DFT results

## a-SiO₂ with an OH site density of 4.1 sites/nm², reaction [C2H3O2]* + CoCp2 → C5H5* + [C2H3O2]Co(C5H5) (CoCp2 = bis(cyclopentadienyl)cobalt) at a full inhibitor layer of acetic acid (bound by AcOH + OH* → C2H3O2* + H2O; 3.4 per nm²), surface cell area 1.45 nm², p = 10 Pa
transition-state theory on rev-vdW-DF2//r2SCAN+rVV10 results
remark: not checked against measurements; a higher saddle may lie on the way; from a constrained structure, not a true saddle; one patch of a glass that a learned potential made; the slab has a lower form; with estimated vibrations
log10 of the rate constant from the adsorbed state in s⁻¹ at 250 °C: -3.9

## bare W(110), reaction WCl5 → WCl5* (between the inhibitors) at a full inhibitor layer of bis(dimethylamino)dimethylsilane (bound by SiMe2(NMe2)2 → SiC4H12N* + C2H6N*; 1.3 per nm²), 1.48 nm² cell, gas at 10 Pa
transition-state theory on rev-vdW-DF2//r2SCAN+rVV10 results
remark: not checked against measurements; from a constrained structure, not a true saddle; the adsorbed precursor is ionized, so this holds only at about one per cell; the top may be a constrained point on the way into the layer; with estimated vibrations
log10 of the rate constant from the adsorbed state in s⁻¹ at 400 °C: 10.1

## amorphous Si3N4 with 4.3 NH2 and 4.3 NH per nm², reaction [C2H3O2]* + Mo(NMe2)4 → NMe2* + [C2H3O2]Mo(NMe2)3 (Mo(NMe2)4 = tetrakis(dimethylamido)molybdenum) at a full inhibitor layer of acetic acid (bound by AcOH + NH2* → C2H3O2* + NH3; 4.3 per nm²), 1.16 nm² cell, gas at 10 Pa
transition-state theory on rev-vdW-DF2//r2SCAN+rVV10 results
remark: not checked against measurements; its edge-sharing tetrahedra may be unusually reactive; one patch of a glass that a learned potential made; the slab has a lower form; with estimated vibrations
log10 of the rate constant from the adsorbed state in s⁻¹ at 250 °C: -10.5

## amorphous HfO2 with 6.7 OH per nm², reaction C3H9Si* + H2O → C3H10OSi + H* at a full inhibitor layer of methoxytrimethylsilane (bound by SiMe3(OMe) + H* → SiC3H9* + CH4O; 2.5 per nm²), 1.19 nm² cell, gas at 10 Pa
transition-state theory on rev-vdW-DF2//r2SCAN+rVV10 results
remark: r2SCAN+rVV10 missed its lab check on layers' densities and losses; one patch of a glass that a learned potential made; with estimated vibrations
log10 of the rate constant from the adsorbed state in s⁻¹ at 250 °C: -6.7

## amorphous WO3 with 4.1 OH per nm² (a model of tungsten's native oxide), reaction OH* + aniline → NHPh* + H2O, 1.46 nm² cell, gas at 10 Pa
transition-state theory on rev-vdW-DF2//r2SCAN+rVV10 results
remark: this method missed its lab check on sticking probabilities; an upper limit; from a constrained structure, not a true saddle; one patch of a glass that a learned potential made; with estimated vibrations
log10 of the rate constant from the adsorbed state in s⁻¹ at 250 °C: -3.9

## bare Ru(0001), reaction Hf(NMe2)4 → Hf(NMe2)3* + NMe2* (Hf(NMe2)4 = tetrakis(dimethylamido)hafnium) at a full inhibitor layer of 1-hexyne (bound by BuCCH → C6H9* + ½ H2; 6.3 per nm²), 1.57 nm² cell, gas at 10 Pa
transition-state theory on optB88-vdW//r2SCAN+rVV10 results
remark: not checked against measurements; a structure isn't fully relaxed; a surface atom is drawn up, over an unknown barrier; from a constrained structure, not a true saddle; with estimated vibrations
log10 of the rate constant from the adsorbed state in s⁻¹ at 250 °C: -70.9

## bare Mo(110) slab, reaction [C4H9S]* + MoOF4 → F* + [C4H9S]MoOF3* at a full inhibitor layer of butanethiol (bound by BuSH → C4H9S* + ½ H2; 5.9 per nm²), surface cell area 1.54 nm², p = 10 Pa
transition-state theory on rev-vdW-DF2//r2SCAN+rVV10 results
remark: not checked against measurements; from a constrained structure, not a true saddle; the adsorbed precursor is ionized, so this holds only at about one per cell; the top may be a constrained point on the way into the layer; with estimated vibrations
log10 of the rate constant from the adsorbed state in s⁻¹ at 400 °C: 0.9

## bare Cu(111) slab, reaction [C6H4N3]* + Ru(EtCp)2 → EtCp* + [C6H4N3]Ru(EtCp)* (Ru(EtCp)2 = bis(ethylcyclopentadienyl)ruthenium) at a full inhibitor layer of benzotriazole (bound by benzotriazole → C6H4N3* + ½ H2; 4.7 per nm²), surface cell area 1.48 nm², p = 10 Pa
transition-state theory on optB88-vdW//r2SCAN+rVV10 results
remark: not checked against measurements; a surface atom is drawn up, over an unknown barrier; from a constrained structure, not a true saddle; with estimated vibrations
log10 of the rate constant from the adsorbed state in s⁻¹ at 250 °C: -43.8

## Cu2O(100) with 5.6 bridging OH per nm² (a model of copper's native oxide), reaction RuCp2 → Ru(C5H5)* + C5H5* (RuCp2 = bis(cyclopentadienyl)ruthenium), 1.43 nm² cell, gas at 10 Pa
transition-state theory on HSE06-D3(BJ)//r2SCAN+rVV10 results
remark: r2SCAN+rVV10 missed its lab check on sticking probabilities; its electronic state is in doubt; with estimated vibrations
log10 of the rate constant from the adsorbed state in s⁻¹ at 250 °C: -15.5

## a-Al₂O₃ with an OH site density of 7.2 sites/nm², reaction Mo(CO)6 → Mo(CO)5* + CO at a full inhibitor layer of methanethiol (bound by MeSH + OH* → CH3S* + H2O; 4.5 per nm²), less one molecule per cell,, surface cell area 1.11 nm², p = 10 Pa
transition-state theory on ωB97M-V//r2SCAN+rVV10 results
remark: not checked against measurements; from a constrained structure, not a true saddle; one patch of a glass that a learned potential made; the slab has a lower form; with estimated vibrations
log10 of the rate constant from the adsorbed state in s⁻¹ at 250 °C: -10.4

## Si(100)-(2×1), with one H on each dimer atom, reaction PH2(tBu) → PH2* + tBu* (opening one of the surface's Si-Si bonds; PH2(tBu) = (tert-butyl)phosphine), 1.18 nm² cell, gas at 10 Pa
transition-state theory on optB88-vdW//r2SCAN+rVV10 results
remark: r2SCAN+rVV10 missed its lab check on sticking probabilities; with estimated vibrations
log10 of the rate constant from the adsorbed state in s⁻¹ at 250 °C: -7.6

## amorphous InGaZnO4 with 6.9 OH per nm², reaction Ru(tmm)(CO)3 → Ru(tmm)(CO)2* + CO (Ru(tmm)(CO)3 = tricarbonyl(trimethylenemethane)ruthenium) at a full inhibitor layer of butanethiol (bound by BuSH + OH* → C4H9S* + H2O; 5.2 per nm²), 1.16 nm² cell, gas at 10 Pa
transition-state theory on HSE06-D3(BJ)//r2SCAN+rVV10 results
remark: not checked against measurements; from a constrained structure, not a true saddle; one patch of a glass that a learned potential made; the slab has a lower form; with estimated vibrations
log10 of the rate constant from the adsorbed state in s⁻¹ at 250 °C: -46.0